Computed values

Compound & Case & Method & Remark & Slope of the formation energy with tensile biaxial strain in the (110) plane [meV/%] & Slope of the formation energy with tensile strain under uniaxial stress along [100] [meV/%] \\
\hline
Nb & manganese substitutional & DFT (PBEsol) & this method makes the host too soft in shear; this method missed its lab check & 41 & 26 \\